According to r²SCAN shifted to the HSE06 gap, F7 Ho1 Pt1 [P2₁/c] (remark: 4f levels left out) has a direct optical absorption onset E_onset at 1 μm⁻¹ of 4.81 eV, a calculated optical absorption onset relative to Eg of 0.19 eV, a direct optical absorption onset E_onset at 10 μm⁻¹ of 5.12 eV, an absorption coefficient at 589 nm from direct transitions of 0.00 per μm and an ideal solar cell efficiency for a 0.5 μm thick absorber with direct absorption only of 0.0 %.
At the DFT-r2SCAN level, Au1 Ta2 Zn1 [P4mm] shows an interband ε2 at 0.5 eV of 58, an interband ε2 at 0.75 eV of 36, an interband ε2 at 1 eV of 38, an interband ε2 at 1.25 eV of 39, an interband ε2 at 1.5 eV of 29 and an interband ε2 at 2 eV of 23.